Within sX-LDA, tetragonal SnCdCuAgS4 (I-4) is found to have a calculated band gap of 1.08 eV.

Within HISS, orthorhombic V2WNbSi4 (Pmm2) is found to have a calculated band gap of 0.00 eV.

Within RS-DDH, triclinic SnRbK3GeAs4 (P1) is found to have a calculated band gap of 1.78 eV.

Within r²SCAN, CrSi2-type TaGe2 (pressure: 15 GPa) is found to have a calculated band gap of 0.00 eV. Experimentally, TaGe2 (C40, P6222) at ambient pressure has a band gap of 0 eV (a metal, no gap).

Within GW (G0W0@HSE06), tetragonal Al2Se5 (I4/m) (under uniaxial strain of -1% in the [100] direction) is found to have a calculated band gap of 2.77 eV.

Within HSEsol, Ga3NSb2 (I-4m2) is found to have a calculated band gap of 0.00 eV.

Within GGA-PBEsol, orthorhombic VTi2Si3 (Amm2) (pressure: 8 GPa) is found to have a calculated band gap of 0.00 eV.

cubic SrBa3O4 (Pm-3m) (+1.5% [110]/[001] shear strain) was studied in MGGAC, where its calculated band gap equals 2.63 eV.

Within GW (G0W0@HSE06), MgPbF6 (R-3) is found to have a calculated band gap of 5.40 eV.

Within GGA-PBEsol, Ca2Rh2Zn (Immm) is found to have a calculated band gap of 0.00 eV.

Within optB86b-vdW, tetragonal AgAuZrHf (P4mm) is found to have a calculated band gap of 0.00 eV.

tetragonal CaRb2Cl2Br2 (I4/mmm) was studied in r²SCAN, where its calculated band gap equals 5.18 eV.

Within HSE, tetragonal YLaO2H2 (P-4m2) is found to have a calculated band gap of 4.38 eV.

Sc2GaP (Cmcm) (+0.5% biaxial strain in the (001) plane) was studied in HSE, where its calculated band gap equals 0.00 eV.

Within HISS, monoclinic Sn2ZrHfSe4Te4 (C2/m) is found to have a calculated band gap of 0.00 eV.

Within DFT-LDA, monoclinic MoV2Te6 (C2/m) (-2.25% [010] uniaxial strain, lateral dimensions fixed) is found to have a calculated band gap of 0.00 eV.

Within HSE, rhombohedral Cu3Mg2P (R-3m) (at the lattice parameters of Mg2Cu3As) is found to have a calculated band gap of 0.00 eV.

monoclinic W2TiO8 (C2/m) was studied in HSE, where its calculated band gap equals 3.66 eV.

Within DFT-LDA, H (I4/mmm) (at 3 GPa) is found to have a calculated band gap of 6.35 eV. In experiments on H2 (solid, P63/mmc) at ambient pressure, the band gap is 15.0 eV (solid molecular hydrogen).

tetragonal Cu2PtSc (P4/mmm) (pressure: 10 GPa) was studied in mBEEF, where its calculated band gap equals 0.00 eV.

Within HSE, orthorhombic Ti2ZrTaN4 (Pmm2) is found to have a calculated band gap of 0.00 eV.

monoclinic SnGeSe4 (C2/m) was studied in HSE06+D3(BJ), where its calculated band gap equals 0.82 eV.

YSH (P63/mmc) (+2% biaxial strain in the (11-20) plane) was studied in SCAN0, where its calculated band gap equals 3.88 eV.

monoclinic SnCaSi2O7 (C2) was studied in GGA-PBEsol, where its calculated band gap equals 3.51 eV.